DFT results

1. Fe3Ir in R-3m, (0001) surface, 4.3 Å film: PBEsol mean distance to the nearest neighbour 2.353 Å, distance between the film's outermost nuclei 3.356 Å, shortest distance between two atoms 2.274 Å
2. (110)-oriented cubic Y2ZnIn surface in Fm-3m, 7.7-Å-thick slab: r2SCAN mean distance to the nearest neighbour 3.124 Å, distance between the film's outermost nuclei 5.428 Å, shortest distance between two atoms 3.064 Å
3. TaMnGe in P-62m, (10-10) surface, 22.2 Å film: PBEsol mean distance to the nearest neighbour 2.468 Å, distance between the film's outermost nuclei 21.03 Å, shortest distance between two atoms 2.335 Å
4. Y2IrIn in P4/mmm, (110) surface, 7.3 Å film: r2SCAN mean distance to the nearest neighbour 2.988 Å, distance between the film's outermost nuclei 5.025 Å, shortest distance between two atoms 2.769 Å
5. (11-20)-oriented trigonal La3Bi2Te surface in P-3m1, 9.2-Å-thick slab: r2SCAN mean distance to the nearest neighbour 3.217 Å, distance between the film's outermost nuclei 7.290 Å, shortest distance between two atoms 3.149 Å
6. (010)-oriented monoclinic La2PdNiCu surface in P21/m, 14.5-Å-thick slab: PBEsol mean distance to the nearest neighbour 2.651 Å, distance between the film's outermost nuclei 12.39 Å, shortest distance between two atoms 2.418 Å
7. (100)-oriented orthorhombic VNbO4 surface in Cmm2, 9.9-Å-thick slab: PBEsol mean distance to the nearest neighbour 1.872 Å, distance between the film's outermost nuclei 9.099 Å, shortest distance between two atoms 1.701 Å
8. (100)-oriented tetragonal Y3Ge2 surface in P4/mbm, 11.3-Å-thick slab: r2SCAN mean distance to the nearest neighbour 2.822 Å, distance between the film's outermost nuclei 9.925 Å, shortest distance between two atoms 2.545 Å
9. (001)-oriented orthorhombic HfMoGe surface in Pnma, 16.5-Å-thick slab: r2SCAN mean distance to the nearest neighbour 2.626 Å, distance between the film's outermost nuclei 14.96 Å, shortest distance between two atoms 2.540 Å
10. (100)-oriented orthorhombic ZrAuAl2 surface in Cmcm, 10.2-Å-thick slab: r2SCAN mean distance to the nearest neighbour 2.660 Å, distance between the film's outermost nuclei 8.381 Å, shortest distance between two atoms 2.559 Å
11. Ni5SnAs2, (001)-oriented film, thickness ≈ 11 Å, indices referred to the ordered cell, P substituted for the outermost As: PBEsol mean distance to the nearest neighbour 2.311 Å, height between the outermost atoms 9.769 Å, distance from a replaced site to the nearest atom of the rest of the film 2.169 Å
12. RuCoAl in Cmcm, (001) surface, 4.2 Å film: PBEsol mean distance to the nearest neighbour 2.429 Å, distance between the film's outermost nuclei 2.511 Å, shortest distance between two atoms 2.294 Å
13. (100)-oriented tetragonal Cs2IrCl4Br2 surface in I4/mmm, 11.1-Å-thick slab: r2SCAN mean distance to the nearest neighbour 2.651 Å, distance between the film's outermost nuclei 10.77 Å, shortest distance between two atoms 2.331 Å
14. (110)-oriented tetragonal U2PtC2 surface in I4/mmm, 7.4-Å-thick slab: PBEsol mean distance to the nearest neighbour 2.154 Å, distance between the film's outermost nuclei 4.923 Å, shortest distance between two atoms 2.078 Å
15. (11-20)-oriented rhombohedral ordered ScP0.5As0.5 surface in R-3m, 9.4-Å-thick slab: r2SCAN mean distance to the nearest neighbour 2.638 Å, distance between the film's outermost nuclei 7.992 Å, shortest distance between two atoms 2.549 Å
16. (010)-oriented orthorhombic NbRu4CuAl4 surface in Amm2, 4.2-Å-thick slab: r2SCAN mean distance to the nearest neighbour 2.551 Å, distance between the film's outermost nuclei 2.337 Å, shortest distance between two atoms 2.491 Å
17. (100)-oriented monoclinic Pd2Au2Ag3 surface in C2/m, 8.8-Å-thick slab: r2SCAN mean distance to the nearest neighbour 2.756 Å, distance between the film's outermost nuclei 7.837 Å, shortest distance between two atoms 2.688 Å
18. WMoS3Se in Cm, sheet, 5 layers: r2SCAN+D3(BJ) mean distance to the nearest neighbour 2.421 Å, height between the outermost atoms 28.53 Å, mean spacing of the layers 6.315 Å
19. (311)-oriented L12 FePd3 surface, 6.9-Å-thick slab: r2SCAN mean distance to the nearest neighbour 2.502 Å, distance between the film's outermost nuclei 5.640 Å, shortest distance between two atoms 2.414 Å
20. (110)-oriented tetragonal Mg3RhCu2 surface in P4/mmm, 4.4-Å-thick slab: r2SCAN mean distance to the nearest neighbour 2.601 Å, distance between the film's outermost nuclei 3.085 Å, shortest distance between two atoms 2.576 Å
21. Zr2Al3, (110)-oriented film, parent-cubic {210} orientation, thickness of about 9 Å, with replacement of the outermost aluminum by gallium: PBEsol mean distance to the nearest neighbour 2.800 Å, height between the outermost atoms 8.283 Å, distance from a replaced site to the nearest atom of the rest of the film 2.687 Å
22. (110)-oriented orthorhombic Mg2YAu surface in Cmcm, 12.1-Å-thick slab: r2SCAN mean distance to the nearest neighbour 2.782 Å, distance between the film's outermost nuclei 10.82 Å, shortest distance between two atoms 2.663 Å
23. (001)-oriented cubic HfS2 surface in Fd-3m, 10.2-Å-thick slab: HSE06 mean distance to the nearest neighbour 2.475 Å, distance between the film's outermost nuclei 8.151 Å, shortest distance between two atoms 2.428 Å
24. (001)-oriented monoclinic BeTlBr3 surface in C2/m, 10.8-Å-thick slab: HSE06 mean distance to the nearest neighbour 2.377 Å, distance between the film's outermost nuclei 8.511 Å, shortest distance between two atoms 2.130 Å
25. SrNi4Sn2, (101)-oriented film, roughly 8 Å in thickness, outermost Ni sites occupied by Pt: PBEsol mean distance to the nearest neighbour 2.561 Å, height between the outermost atoms 7.645 Å, distance from a replaced site to the nearest atom of the rest of the film 2.442 Å
26. InAlPSb in Cc, (010) surface, 4.2 Å film: HSE06 mean distance to the nearest neighbour 2.446 Å, distance between the film's outermost nuclei 3.267 Å, shortest distance between two atoms 2.294 Å
27. MgSc2Ir, (110) film, about 9 Å thick (on the ordered crystal's own axes), with Co for the outermost Ir: PBEsol mean distance to the nearest neighbour 2.693 Å, height between the outermost atoms 6.830 Å, distance from a replaced site to the nearest atom of the rest of the film 2.461 Å
28. (0001)-oriented rhombohedral Rh2Cu2Zn3 surface in R-3m, 18.1-Å-thick slab: r2SCAN mean distance to the nearest neighbour 2.491 Å, distance between the film's outermost nuclei 16.73 Å, shortest distance between two atoms 2.384 Å
29. Sc2ZrN3, (001) film, about 10 Å thick ({110} on the underlying cubic axes), with Al for the outermost Sc: PBEsol mean distance to the nearest neighbour 2.081 Å, height between the outermost atoms 7.636 Å, distance from a replaced site to the nearest atom of the rest of the film 1.983 Å
30. (010)-oriented orthorhombic VW2GeSi5 surface in Fmm2, 20.4-Å-thick slab: r2SCAN mean distance to the nearest neighbour 2.547 Å, distance between the film's outermost nuclei 18.31 Å, shortest distance between two atoms 2.474 Å
31. (010)-oriented orthorhombic BaAg surface in Pnma, 7.3-Å-thick slab: r2SCAN mean distance to the nearest neighbour 3.133 Å, distance between the film's outermost nuclei 5.066 Å, shortest distance between two atoms 2.859 Å
32. (110)-oriented orthorhombic PbBrI surface in Pnma, 10.0-Å-thick slab: r2SCAN mean distance to the nearest neighbour 2.944 Å, distance between the film's outermost nuclei 9.492 Å, shortest distance between two atoms 2.733 Å